GGA-PBEsol run on MgNi2Te3 (space group P6322), -0.8% biaxial strain in the (0001) plane finished: electronic DOS in a window of about ±0.4 eV centered on the Fermi energy = 0.584 states/eV per atom, strain energy = 0.999 meV/atom, average in-plane stress (tensile positive) = -0.935 GPa
LDA run on Y2Zn17 (space group R-3m), -1.2% biaxial strain in the (0001) plane finished: electronic DOS in a window of about ±0.4 eV centered on the Fermi energy = 0.212 states/eV per atom, strain energy = 3.945 meV/atom, average in-plane stress (tensile positive) = -3.754 GPa